We ran HSE06 (partly with r2SCAN force constants) + T-matrix and Boltzmann transport on a substitutional Nb impurity at the C site in beta-silicon carbide (1×10²⁰ cm⁻³ defects in the +3 charge state, Nb displaced on relaxation into an interstitial–vacancy-like pair, without phonon–carrier scattering) (remark: the same calculation in r2SCAN missed its lab check on dopants that give free carriers; may not be converged in the phonon mesh) and found that its lattice thermal conductivity at 300 K (with only the defect's mass change) is 219 W/(m K).